Calculated properties

## NiAs-type CrS
r²SCAN+rVV10 results
highest magnetic moment on any atom: 3.32 Bohr magnetons
net magnetization: 0.00 T
spin polarization ratio at the Fermi energy (absolute value): 0.0 %
energy by which FM order is favored over the best competing order: -96.8 meV per magnetic atom
expt.: CrS (C2/c): ordered moment = 3.4 μB (for Cr, 77 K)

## Cs4CdNi3F12 (R-3m)
r²SCAN+U results
highest magnetic moment on any atom: 1.75 Bohr magnetons
net magnetization: 0.00 T
energy by which FM order is favored over the best competing order: -1 meV per magnetic atom

## Ca3RhO6 (P21/c)
r2SCAN results
highest magnetic moment on any atom: 1.27 Bohr magnetons
net magnetization: 0.00 T
energy by which FM order is favored over the best competing order: -20 meV per magnetic atom

## Fe$_8$Ir$_3$Al (Imm2, No. 44)
r2SCAN results
highest magnetic moment on any atom: 3.12 Bohr magnetons
net magnetization: 1.89 T
spin polarization ratio at the Fermi energy (absolute value): 23 %
energy by which FM order is favored over the best competing order: 66.9 meV per magnetic atom